First-principles data

Mo2NiAl5 (space group P4/mmm), point defect V_Ni^0, 32-atom simulation cell, with respect to the elemental phases by PET-OMat-S (machine-learned potential) -> defect formation enthalpy ΔHf 1.16 eV
AgCd2GaS2Se2 (space group Pm), point defect V_Cd^0 (site 2 of 2), 32-atom simulation cell, with respect to the elemental phases by HSE06 (remark: doubtful: it includes the strain energy of another functional's geometry) -> defect formation enthalpy ΔHf 2.80 eV
Ag3CuIn8 (space group P422), point defect V_Ag^0 (site 3 of 3), 24-atom simulation cell, with respect to the elemental phases by N12 (remark: doubtful: it includes the strain energy of another functional's geometry) -> defect formation enthalpy ΔHf 0.65 eV
Ti2Zr2MoC5 (space group R3m), neutral Zr-on-Ti antisite (site 2 of 2), 40-atom cell, from the pure elements by PBEsol -> defect formation enthalpy ΔHf 0.12 eV